First-principles data

LaY₅Bi₆ (C2/m, no. 12), tellurium at the bismuth position (site 2 of 2), 1 in 18 | DFT (PBEsol) | ΔE_sub -1.1 eV
Sc₂GeTe (R3m, no. 160), selenium at the tellurium position, 1 in 7 | vdW-DF3-opt1 (remark: doubtful: it includes the strain energy of another functional's geometry) | ΔE_sub -0.7 eV
theta-Al₂O₃, molybdenum at the aluminum position (6-fold site), 1 in 12 | DFT (r2SCAN) | ΔE_sub 4.7 eV
RbNbCl₆ (R3̄m, no. 166), sulfur at the chlorine position, 1 in 24 | DFT (r2SCAN) (remark: doubtful: it includes the strain energy of another functional's geometry) | ΔE_sub 2.6 eV
MoIr2Rh (Cmcm), Cu substituting for Rh, 1 in 8 | DFT (PBEsol) | ΔE_sub 1.1 eV
IrPtCuAl (F4̄3m, no. 216), palladium at the platinum position, 1 in 8 | r2SCAN+rVV10 | ΔE_sub 0.2 eV
CuAu-ordered CuAlS₂, tellurium at the sulfur position, 1 in 32 | SevenNet-0 (machine-learned potential) | ΔE_sub 1.5 eV
ZnV₂O₄ (I4₁/amd, no. 141), magnesium at the vanadium position, 1 in 8 | hybrid DFT (HSE06) (remark: doubtful: it includes the strain energy of another functional's geometry) | ΔE_sub 1.2 eV
AlB₃N₄ (P4̄3m, no. 215), silicon at the boron position, 1 in 12 | DFT (r2SCAN) | ΔE_sub 2.8 eV
SnGe9 (Cm), B substituting for Ge (site 4 of 5), 1 in 27 | WC (remark: doubtful: it includes the strain energy of another functional's geometry) | ΔE_sub 0.9 eV
WPt8 (I4/mmm), Ag substituting for Pt (next to 10 Pt and 2 W), 1 in 24 | GAM (remark: doubtful: it includes the strain energy of another functional's geometry) | ΔE_sub 0.9 eV
Zn₂GeO₄ (R3̄, no. 148), gallium at the germanium position, 1 in 6 | SevenNet-l3i5 (machine-learned potential) | ΔE_sub 1.4 eV
WSeS (P6̄m2, no. 187), phosphorus at the sulfur position, 1 in 8 | DFT-LDA (remark: doubtful: it includes the strain energy of another functional's geometry) | ΔE_sub 1.7 eV
Cs₂NbClI₅ (I4mm, no. 107), fluorine at the chlorine position, 1 in 4 | PET-MAD-S 1.6 (machine-learned potential) | ΔE_sub -1.8 eV
ZrNiSi (Imm2, no. 44), hafnium at the zirconium position (site 1 of 2), 1 in 8 | rev-vdW-DF2 (remark: doubtful: it includes the strain energy of another functional's geometry) | ΔE_sub 0.1 eV
Zn₄S₂SeTe (P3m1, no. 156), bromine at the tellurium position (site 1 of 2), 1 in 8 | DFT (r2SCAN) | ΔE_sub 0.6 eV